[r2SCAN] V2Co3 in I4/mmm, at 8 GPa: change in volume = -3.381 %
[r2SCAN] GeSi5C5Sn in P3m1, pressurized to 20 GPa: change in volume = -9.366 %
[r2SCAN] TiNbCoSi2 in I-4m2, pressurized to 7.5 GPa: change in volume = -4.440 %
[HSE06] CdZn3S3Te in P3m1, pressurized to 0.5 GPa: change in volume = -0.801 %
[r2SCAN+D3(BJ)] NbSn3S8 in P-3m1, pressurized to 0.5 GPa: change in volume = -1.667 %
[r2SCAN+rVV10] PbO in Pnma, at 3 GPa: change in volume = -7.935 %
[r2SCAN] CaIrSn in P4/nmm, pressurized to 4.5 GPa: change in volume = -5.316 %
[PBEsol] Ti2Pt2NiCuAl2 in P-4m2, pressurized to 10 GPa: change in volume = -4.717 %
[PBEsol] nickel carbodiimide in P-6m2, pressurized to 16 GPa: change in volume = -11.41 %
[HSE06] MgLa2GeO6 in R-3, pressurized to 20 GPa: change in volume = -9.206 %
[r2SCAN] LiAgPb2I6 in R3, pressurized to 8 GPa: change in volume = -20.25 %
[r2SCAN] In2Al3PAs4 in I-4m2, pressurized to 2 GPa: change in volume = -2.630 %
[PBEsol] KLiSe in P4/nmm, pressurized to 3 GPa: change in volume = -8.842 %
[r2SCAN] GeSi6C in R3m, pressurized to 5 GPa: change in volume = -4.378 %